{"compound": "intermetallic TiNbMo₂", "space_group": "Fm3̄m, No. 225", "system": "neutral Mo on the Ti site, 32-atom cell, chemical potentials of the pure elements", "method": "PBEsol", "defect formation energy [eV]": -0.2}